Within GGA-PBEsol, hexagonal Co2Ge (space group P63/mmc) is found to have a ΔHf of -0.16 eV/atom.
Within PET-OMat-S (machine-learned potential), TaIrGe (space group F-43m) is found to have a mean atomic volume of 18.2 Å3/atom.
When Mo3Al (Pm-3n) is measured, the resistivity is 45.9 μΩ cm (293 K). Within GGA-PBEsol, Cr3Si-type Mo3Al is found to have an electron-phonon resistivity at 300 K of 19.3 μΩ·cm.
Within r2SCAN meta-GGA, ZnPt2Si2 (space group C2/m) is found to have a density of states N(E) averaged over approximately EF ± 0.2 eV of 0.262 states/eV per atom.
Sc3AlN4 (space group Pmmn) was studied in r2SCANh (remark: doubtful), where its calculated min. direct gap equals 1.305 eV.
Within HSE06 hybrid DFT, Zr3Pd4As4 (space group I-42m) is found to have a calculated band gap Eg of 0.77 eV.
Within GGA-PBEsol, Sc3In3Ga2N8 (space group P2/m) is found to have a ΔHf of -0.68 eV/atom.
Within GGA-PBEsol, SrMgCdH6 (space group P312) is found to have an isotropic aggregate VS of 2.293 km/s and a Debye temperature (elastic) of 322.8 K.
BaCaCdSb2 (space group Cmc21) was studied in PET-MAD-S 1.6 (machine-learned potential), where its G_VRH equals 24.24 GPa, its isotropic Young's modulus in the Voigt–Reuss–Hill (VRH) scheme equals 59.25 GPa, its ν (Hill average) equals 0.222, its polycrystalline longitudinal elastic wave velocity vl equals 3.568 km/s, its isotropic aggregate VS equals 2.132 km/s and its Debye temperature (elastic) equals 218.5 K.
In the lab, K2SeO3 (phase not stated) shows a formation enthalpy of -981.09 kJ/mol (298.15 K, reaction calorimetry). K2SeO3 (space group P-3m1) was studied in DFT-LDA (remark: doubtful: it includes the strain energy of another functional's geometry), where its ΔHf equals -1.73 eV/atom.
Within r2SCAN meta-GGA, Ra2CdSeO6 (space group Fm-3m) (cell parameters taken from Ra2ZnSeO6) is found to have a mean nearest-neighbour (NN) spacing of 2.071 Å and an average of the 6 shortest interatomic distances from the Cd site of 2.252 Å.
Within PBEsol+SOC, AlNiF6 (space group R-3) is found to have a density of states N(E) averaged over approximately EF ± 0.2 eV of 0.669 states/eV per atom, a highest spin moment of any atom of 0.835 Bohr magnetons and a largest magnitude of the atomic orbital moment μL of 0.051 Bohr magnetons.
MgMnPt2 (space group Pmmm) (at 1.5 gigapascals) was studied in TASK, where its density of states N(E) averaged over approximately EF ± 0.4 eV equals 0.245 states/eV per atom and its highest spin moment of any atom equals 4.278 Bohr magnetons.
Within DFT-LDA, Cu2CdSiSe2Te2 (space group Fmm2) is found to have a Debye temperature (elastic) of 241.0 K.
Within r2SCAN+rVV10, Hf2Ti2Se3S5 (space group P1) is found to have a volumetric mass density of 5.349 g/cm^3, a mean nearest-neighbour (NN) spacing of 2.483 Å, a lattice constant a of 6.186 Å, a unit-cell parameter b of 6.944 Å, a lattice parameter c of 6.967 Å and a mean nearest-neighbour (NN) distance of sulfur for a coordination number of 3 of 2.490 Å.
Within GGA-PBEsol, K2Rb2SSe (space group P4mm) (remark: without LO-TO splitting) is found to have a highest phonon wavenumber at q = 0 (without LO–TO splitting) of 193 cm⁻¹.